Simulation summary

ωB97M-V/SMD//B3LYP-D4 with 12 explicit outer waters gives aqueous [Fe(C6H6NO6)(H2O)2] (octahedral, sextet, ligand bound by 1 amine N and 3 carboxyl O; ligand, in any protonation state: nitrilotriacetate) a combined IAO charge of all outer-sphere H2O molecules of 0.06 e.

r2SCAN on HSE06 geometries predicts that Si-site Zn (Zn_Si) in 3C-carborundum (3C polytype, charge +1, spin 3/2, about Td symmetry, nucleus: Si with 4 C at 1.88 to 1.89 Å, 3.59 Å from the atom with the most spin, mean of 6 alike) has a Voronoi spin population of the atom of 0.000 electrons.